Computed values

Ga₆Pd₇Sc₄ [Im-3m]; r2SCAN; electronic DOS at the Fermi energy 0.44 per eV per atom
AlFe₆Ta₅ [Immm]; r2SCAN; electronic DOS at the Fermi energy 0.62 per eV per atom
FeMnN₂ [R3m]; r2SCAN; electronic DOS at the Fermi energy 0.38 per eV per atom
RhCo₂V₂ [P4/mbm]; r2SCAN; electronic DOS at the Fermi energy 0.66 per eV per atom